Simulation summary

amorphous phase of InGaZnO4 (270 K/ps quench), O atom (bonded to 1 In, 1 Ga and 1 Zn; 2.66 Å from the defect) at interstitial H (charge +1; as a hydroxyl; nearest metals Zn at 2.3 Å, In at 2.5 Å, Zn at 2.8 Å, In at 2.9 Å and Zn at 3.1 Å) by HSE06 on r2SCAN geometries (remark: such values missed their lab check; a learned potential made the glass) -> quadrupole coupling C_Q of ¹⁷O 5.64 MHz